{"formula": "the gas-phase reaction GaHBr2 → GaHBr + Br", "xc": "CCSD(T)//PBE0-D3(BJ)", "remark": "not checked against measurements", "ΔH_diss(298 K) of the bond [kJ/mol]": 366.6}
{"formula": "gas-phase reaction Si(OH)(OtBu)3 → Si(OH)(OtBu)2 + OtBu", "xc": "r2SCAN-D4//PBE0-D3(BJ)", "remark": "not checked against measurements", "ΔH_diss(298 K) of the bond [kJ/mol]": 492.4}
{"formula": "gas-phase reaction TiEtCl3 → TiEtCl2 + Cl", "xc": "CCSD(T)//PBE0-D3(BJ)", "ΔH_diss(298 K) of the bond [kJ/mol]": 413.8}
{"formula": "gas-phase reaction Hf(NMe2)2(OH)2 → Hf(NMe2)(OH)2 + NMe2", "xc": "ωB97M(2)//PBE0-D3(BJ)", "remark": "not checked against measurements", "ΔH_diss(298 K) of the bond [kJ/mol]": 379.5}
{"formula": "gas-phase reaction GaMe2(CF3) → GaMe2 + CF3", "xc": "PBE0-D3(BJ)", "remark": "not checked against measurements", "ΔH_diss(298 K) of the bond [kJ/mol]": 301.8, "ΔS_rxn at 298 K and 1 bar [J/(mol K)]": 152}
{"formula": "gas-phase reaction AlCl3(SMe2) → AlCl3 + Me2S", "xc": "r2SCAN-D4//PBE0-D3(BJ)", "remark": "this method missed its lab check", "ΔH_diss(298 K) of the bond [kJ/mol]": 126.0}
{"formula": "gas-phase reaction Zr(NMe2)2(OiPr)2 → Zr(NMe2)2(OiPr) + OiPr", "xc": "CCSD(T)//PBE0-D3(BJ)", "remark": "not checked against measurements", "ΔH_diss(298 K) of the bond [kJ/mol]": 492.1}
{"formula": "gas-phase reaction SbH2Et → SbH2 + Et", "xc": "PBE0-D3(BJ)", "ΔH_diss(298 K) of the bond [kJ/mol]": 219.2, "ΔS_rxn at 298 K and 1 bar [J/(mol K)]": 175}
{"formula": "the gas-phase reaction Ge(nPr)Cl3 → GeCl3 + nPr", "xc": "ωB97M(2)//PBE0-D3(BJ)", "ΔH_diss(298 K) of the bond [kJ/mol]": 332.2}
{"formula": "gas-phase reaction BCl2(dmp) → BCl2 + dmp", "case": "dmp: 3-dimethylaminopropyl", "xc": "PBE0-D3(BJ)", "remark": "not checked against measurements", "ΔH_diss(298 K) of the bond [kJ/mol]": 513.8, "ΔS_rxn at 298 K and 1 bar [J/(mol K)]": 232}
{"formula": "gas-phase reaction Se(iBu)2 → Se(iBu) + iBu", "xc": "r2SCAN-D4//PBE0-D3(BJ)", "ΔH_diss(298 K) of the bond [kJ/mol]": 248.2}
{"formula": "gas-phase reaction Al(allyl)Cl2 → AlCl2 + allyl", "xc": "CCSD(T)//PBE0-D3(BJ)", "remark": "not checked against measurements; the program warned about an electronic state", "ΔH_diss(298 K) of the bond [kJ/mol]": 280.2}